Computed values

Q: What does r2SCAN+rVV10 with HSE06 band edges give for a film of δ-NbN(100) on Mg2SiO4(100) (remark: this method failed a lab check: a barrier's change between two metals on one substrate)?
A: The electron Schottky barrier is 1.87 eV and the hole Schottky barrier is 4.91 eV.